Calculated properties

| Formula | Method | Remark | Reaction threshold energy from thermochemistry at 0 K [eV] |
|---|---|---|---|
| gas-phase electron-impact dissociative ionization SiHClI2 + e⁻ → H⁺ + SiClI2 + 2e⁻ | PBE0-D3(BJ)//ωB97X-D3(BJ) | not checked against measurements | 17.06 |
| dissociative attachment process e + SnCl(OH)2 → Cl + Sn(OH)2⁻ in the gas phase | PBE0-D3(BJ)//ωB97X-D3(BJ) | not checked against measurements | 1.35 |